DFT results

- the reaction HCN* → CH* + N* on Hf/N-terminated HfN(100): rev-vdW-DF2 (remark: the program warned about an electronic state; a much lower path may exist) transition-state C–N bond length for the bond being broken 2.27 Å, ν‡ (magnitude of the imaginary frequency, fixed slab) 233 cm-1, Bader charge on the adsorbate in the transition state (net) -1.49 e, zero-point energy contribution to the forward activation barrier -0.04 eV
- Ti substituting for Cu in amorphous Cu₅₀Ta₅₀, mean over sites: r²SCAN (remark: not checked against measurements; a learned potential made the glass; some hops differ from the host atom's; only 2 sites gave a value; sites were chosen for an easy hop of the host's atom) impurity–vacancy binding energy with a neighboring V_Cu (positive values mean attraction) 0.45 eV
- InGaZnO4 (P2/m), vacancy of In next to a vacancy of O, Ga and Zn ordered in rows, charge 0, spin 1/2, on the In site with 6 O at a mean 2.19 Å and the O site with 3 In and 1 Zn at a mean 2.12 Å, about Cs symmetry, nucleus: In with 6 O at 2.09 to 2.26 Å, 2.22 Å from the atom with the most spin, mean of 2 alike: PBEsol on HSE06 geometries (remark: the isotropic part lacks core polarization) A_iso(¹¹⁵In) -88.1 MHz, axial component of the ¹¹⁵In hyperfine tensor, (A∥ − a_iso)/2 -1.65 MHz
- Si(SiH₃)(OH)₂-SiH₃ + HF + AcOH (aqueous Si–Si cleavage, Si cluster model), 3 further explicit waters, etchant at 1 mol/L, its parts already together, an alternative to the lowest path found, associative path: PBE0-D3(BJ)/SMD//B3LYP-D4 (remark: this method missed its lab check) maximum Gibbs energy rise from the reactants or any minimum to a later transition state at 25 °C 79.1 kJ mol⁻¹
- A15 Mo3Ga (Pm-3n), r2SCAN structure: r2SCAN + Boltzmann transport with a constant mean free path (remark: this method missed its lab check) single-band carrier concentration at 295 K from the absolute value of the mean RH 3.01 ×10²² cm⁻³, Hall mobility per nm of mean free path at 295 K 1.56 cm²/Vs
- α-quartz SiO2 (P3221), Ir on Si's site, charge +2, spin 1/2, about C2 symmetry, nucleus: Si with 4 O at 1.58 to 1.74 Å, 3.23 Å from the atom with the most spin, mean of 2 alike: HSE atomic spin population (Voronoi partitioning) 0.000 electrons, PAW-sphere p spin population of the atom -0.001 electrons
- polar orthorhombic (Pca21) Hf0.5Zr0.5O2 with Er on 12.5% of the cation sites and compensating vacancies on 3.12% of the O sites, stress-free, one quasi-random Hf14Zr14Er4O62 cell, uniform polarization reversal with oxygen crossing the cation planes, through Pbcm: r2SCAN+rVV10 (remark: not checked against measurements) energy barrier to polarisation reversal, ΔEb 168.2 meV per formula unit, reaction energy of polarization switching, E_final − E_initial, without dopant rearrangement 21.3 meV per formula unit, ferroelectric polarization Ps along c, half of the total reversal 2P_s 70.4 μC cm⁻²
- nickel monoaluminide (Pm-3m, cubic), Mn diffusing by the vacancy mechanism, on Al's site, paired with a vacancy of Al: optB86b-vdW on r2SCAN geometries (remark: not checked against measurements) vacancy–solute binding energy, positive for attraction -0.01 eV
- gaseous TiCl3(SMe), name: trichloro(methanethiolato)titanium: ωB97X-D3(BJ) shortest centre–ligand Ti–Cl bond distance 2.160 Å, longest Ti–Cl distance from the central atom to a ligand 2.181 Å, r(Ti-S) 2.212 Å, narrowest Cl–Ti–Cl angle 110 deg, ∠(Cl–Ti–Cl)_max 113 deg, smallest Cl–Ti–S bond angle 105 deg
- Mo(PF₃)₃ surface species on an MoSi₂(112) slab (tetragonal, Si-terminated): RPBE//rev-vdW-DF2 (remark: the same calculation in rev-vdW-DF2 missed its lab check) energy of formation from Mo(s), HF(g), PH₃(g) and H₂(g) -4.55 eV
- amorphous TiO2 with 4.1 OH per nm², reaction [C6H6N]* + Ru(tmm)(CO)3 → [C6H6N]Ru(tmm)(CO)2* + CO (Ru(tmm)(CO)3 = tricarbonyl(trimethylenemethane)ruthenium) at a full inhibitor layer of aniline (bound by aniline + OH* → C6H6N* + H2O; 2.7 per nm²), less one molecule per cell,, 1.46 nm² cell, gas at 10 Pa: transition-state theory on HSE06-D3(BJ)//r2SCAN+rVV10 (remark: not checked against measurements; from a constrained structure, not a true saddle; one patch of a glass that a learned potential made; with estimated vibrations) lg(r_net / s⁻¹) per site, competing pathways excluded, T = 150 °C -16.4, lg(r_net / s⁻¹) per site, competing pathways excluded, T = 250 °C -13.4, lg(r_net / s⁻¹) per site, competing pathways excluded, T = 350 °C -11.4
- diamond cubic silicon (Fd-3m, cubic), H–Ag complex (Hᵢ–Ag_Si), net spin 1 μB at charge +1 and 2 μB at charge 0: r²SCAN (remark: the spin is unsure; such values missed their lab check) photoluminescence linewidth at 0 K for recombination of a conduction-band electron with the defect in charge state +1 0.08 eV
- Al(N(CH₃)₂)3* + RuF₅* → Al(N(CH₃)₂)3F* + RuF₄* on the Al-terminated RuAl(100) surface: harmonic transition-state theory on r2SCAN+rVV10//rev-vdW-DF2 (remark: the same calculation in rev-vdW-DF2 missed its lab check on barriers; the saddle has no imaginary mode on a rigid slab; further bonds break past the saddle) log10(kf/s⁻¹) at 200 °C, per site at unit coverages 12.2, log10(kf/s⁻¹) at 300 °C, per site at unit coverages 12.3, log10(kf/s⁻¹) at 400 °C, per site at unit coverages 12.4, log10 of the backward rate constant in site⁻¹ s⁻¹ at 300 °C and unit coverages -5.2
- TiAl3 (I4/mmm), H migration by the interstitial mechanism, no tunneling, in the slowest direction, along [001]: r2SCAN+rVV10 + harmonic transition-state theory on rescaled r2SCAN geometries and vibrations (remark: not checked against measurements) log10 of the diffusion coefficient in m²/s at 100 °C -18.5, log10 of the diffusion coefficient in m²/s at 400 °C -12.5, log10 of the diffusion coefficient in m²/s at 800 °C -9.8, Arrhenius activation energy Ea of diffusion at 400 °C 0.98 eV, log10 D0 (D0 in m²/s, T = 400 °C) -5.2
- the reaction C2H4* → CH2CH* + H* on Al/Sc-terminated Al3Sc(111) precovered with 13.8 N per nm², 1.16 nm² cell: RPBE//rev-vdW-DF2 (remark: the surface itself rearranges; the layer rearranges into a higher form than its reference, and a lower one may exist; the layer rearranges into a lower form than its reference; the layer has a lower arrangement that the search missed; the barrier may be too high, as the path starts above the reactants' lowest state; counts from the reactant's rearranged layer; the top may be too high, as its layer is in a higher form than the reactant's; the layer is metastable) reverse activation barrier from the separately adsorbed products 2.52 eV
- 4H-silicon carbide, carbon divacancy (Va_C–Va_C), on the hexagonal site of C and the quasi-cubic site of C, net spin 1 μB at charge +3 and 0 μB at charge +2: HSE (remark: the pair isn't bound at some charges; one vibration describes it poorly; such barriers missed their lab check, and real ones can be far lower) ΔEb for hole capture, q = +2 (classical, from potential energy curves along the configuration coordinate) 0.02 eV, Marcus barrier for valence-band hole capture by the +2 charge state 0.01 eV